Calculated properties

[r2SCAN+rVV10] MnAsS4 (C2/m, monoclinic): rms displacement along one axis at 0 K (Mn) = 0.041 Å, rms displacement along one axis at 0 K (As) = 0.042 Å, rms displacement along one axis at 0 K (S) = 0.050 Å